Task: estimate the HSE06 result for InAl3Te4 in P63mc.
Answer: calculated band gap 1.39 eV

Q: What does r2SCAN give for SrRhAl4Si2 in #123?
A: The calculated band gap is 0.00 eV.

Q: What does HSE06 give for Rb2ZnP2Se6 in P-1?
A: The calculated band gap is 2.83 eV.

Q: What does HSE06 give for CuMnS2 in #51?
A: The calculated band gap is 0.00 eV.